Q: What does DD-RSH-CAM give for an yttrium dopant on an indium site in In₃AlAs₄ [P-43m] (ordered alloy)?
A: The closest yttrium–arsenic distance, charge state 0 is 2.73 Å and the displacement of Y from the lattice site in charge state 0 is 0.02 Å.